Computed values

Formula, Symmetry, Theory, Result
PuBr2F, "P63/mmc, #194", r²SCAN+rVV10, E_exfol 12.6 meV Å⁻²; exfoliation energy 46 meV atom⁻¹; ionization potential of the 2D sheet 5.99 eV
Tl2SbOF5, "I4mm, #107", r²SCAN+rVV10, E_exfol 53.1 meV Å⁻²; exfoliation energy 198 meV atom⁻¹; rigid-layer exfoliation energy 115.6 meV Å⁻²; vacuum potential jump across the isolated layer 3.30 eV; layer thickness between outermost atomic planes 3.73 Å